First-principles data

AuAg2MgY4 (R-3m)
functional: r²SCAN
electric field gradient (EFG) V_zz at magnesium nuclei: -0.73 ×10²¹ V/m²
EFG asymmetry (Mg): 0.00
Mg quadrupolar coupling constant C_Q (absolute value): 3.49 MHz
highest pure quadrupole resonance frequency of magnesium: 1.05 MHz
electric field gradient (EFG) V_zz at silver nuclei: 1.78 ×10²¹ V/m²
EFG asymmetry (Ag): 0.00

FrCuHfSe3 (P21/m)
functional: r²SCAN+rVV10
electric field gradient (EFG) V_zz at hafnium nuclei: -9.45 ×10²¹ V/m²
EFG asymmetry (Hf): 0.39
Hf quadrupolar coupling constant C_Q (absolute value): 770 MHz
highest pure quadrupole resonance frequency of hafnium: 162 MHz

InMnNi2 (I4/mmm)
functional: r²SCAN
electric field gradient (EFG) V_zz at nickel nuclei: -2.45 ×10²¹ V/m²
EFG asymmetry (Ni): 0.00
Ni quadrupolar coupling constant C_Q (absolute value): 9.61 MHz
highest pure quadrupole resonance frequency of nickel: 4.81 MHz
electric field gradient (EFG) V_zz at manganese nuclei: -0.08 ×10²¹ V/m²
EFG asymmetry (Mn): 0.00

ZnCoTa (Cmcm)
functional: r²SCAN
electric field gradient (EFG) V_zz at tantalum nuclei: 8.66 ×10²¹ V/m²
EFG asymmetry (Ta): 0.37
Ta quadrupolar coupling constant C_Q (absolute value): 664 MHz
highest pure quadrupole resonance frequency of tantalum: 140 MHz
electric field gradient (EFG) V_zz at cobalt nuclei: 2.33 ×10²¹ V/m²
EFG asymmetry (Co): 0.61

ScIr2Ga4 (R-3m)
functional: r²SCAN
electric field gradient (EFG) V_zz at scandium nuclei: 0.31 ×10²¹ V/m²
EFG asymmetry (Sc): 0.00
Sc quadrupolar coupling constant C_Q (absolute value): 1.63 MHz
highest pure quadrupole resonance frequency of scandium: 0.349 MHz

MgHfIn2 (P4/mmm)
functional: r²SCAN
electric field gradient (EFG) V_zz at magnesium nuclei: 1.55 ×10²¹ V/m²
EFG asymmetry (Mg): 0.00
Mg quadrupolar coupling constant C_Q (absolute value): 7.44 MHz
highest pure quadrupole resonance frequency of magnesium: 2.23 MHz
electric field gradient (EFG) V_zz at indium nuclei: 13.4 ×10²¹ V/m²
EFG asymmetry (In): 0.76

Nb2CoAl3 (P63/mmc)
functional: r²SCAN
electric field gradient (EFG) V_zz at niobium nuclei: -0.63 ×10²¹ V/m²
EFG asymmetry (Nb): 0.00
Nb quadrupolar coupling constant C_Q (absolute value): 4.85 MHz
highest pure quadrupole resonance frequency of niobium: 0.808 MHz
electric field gradient (EFG) V_zz at cobalt nuclei: -3.12 ×10²¹ V/m²
EFG asymmetry (Co): 0.00

V2LuK2RbO8 (P-3m1)
functional: r²SCAN
electric field gradient (EFG) V_zz at rubidium nuclei: -3.56 ×10²¹ V/m²
EFG asymmetry (Rb): 0.00
Rb quadrupolar coupling constant C_Q (absolute value): 11.5 MHz
highest pure quadrupole resonance frequency of rubidium: 5.74 MHz
electric field gradient (EFG) V_zz at potassium nuclei: -0.34 ×10²¹ V/m²
EFG asymmetry (K): 0.00